Calculated properties

Within optB88-vdW//rev-vdW-DF2, Al(CH3)3 adsorbed on Mo(110) already carrying 8.0 Cl adatoms per square nanometre (1.12 nm² cell) (remark: the same calculation in rev-vdW-DF2 missed its lab check on clean surfaces; an adsorbed state may be short-lived; it binds differently on the clean surface) is found to have a change in adsorption energy from the clean surface (positive if weaker) of 1.13 eV.